bare Mo(110) surface, reaction MoO2Cl2 → MoO2Cl* + Cl* at a full inhibitor layer of acetic acid (bound by AcOH → C2H3O* + O* + ½ H2; 3.9 per nm²), less one molecule per cell,, lateral cell area 1.54 nm², under 10 Pa of gas | transition-state theory on r2SCAN+rVV10 (remark: not checked against measurements; the product can fall back, so it assumes a further step that takes 1 s; with estimated vibrations) | log10 of the site-normalized net reaction rate in s⁻¹ at 250 °C, with competing channels neglected 4.2 | log10 of the site-normalized net reaction rate in s⁻¹ at 400 °C, with competing channels neglected 3.8 | log10 of the site-normalized net reaction rate in s⁻¹ at 550 °C, with competing channels neglected 3.2
TiSi2(131) surface step TiI4(ad) → TiI3(ad) + I(ad) (Strukturbericht C54, Si/Ti-terminated, cell edges a < b < c) | RPBE//rev-vdW-DF2 (remark: this method puts whole depositions too far uphill) | ΔE of reaction with adsorbates at infinite separation -0.87 eV
amorphous oxide with a metal composition of In:Ga:Zn = 1:1:4, O atom (bonded to 1 In and 3 Zn; 3.25 Å from the defect) at an O vacancy holding two H (charge +2; as one H on metal and a hydroxyl; the missing O was bonded to 4 Zn; nearest metals Zn at 2.0 Å, Zn at 2.3 Å, Zn at 2.3 Å, Zn at 2.3 Å and Zn at 3.5 Å) | r2SCAN meta-GGA (remark: not checked against measurements; a learned potential made the glass; without the cell's charged background, about 0.2 eV higher per unit of positive charge; with the core hole its sign may differ) | initial-state chemical shift of the O 1s binding energy from its mean in the defect-free film -0.07 eV | O 1s BE shift (initial state only, same atom, defective minus pristine) 0.08 eV
polar orthorhombic (Pca21) HfO2 with Si on 3.12% of the cation sites, cell and ions relaxed to zero stress, single Hf31SiO64 SQS cell, single-domain state, 1 along the long axis, 3 along P measured from the fluorite phase | HSE06 hybrid DFT (remark: not checked against measurements) | piezoelectric tensor component e33 -1.52 C m⁻² | piezoelectric tensor component e31 -2.34 C m⁻² | piezoelectric tensor component e32 -1.45 C m⁻² | piezoelectric tensor component e15 -0.54 C m⁻² | piezoelectric tensor component e24 0.69 C m⁻²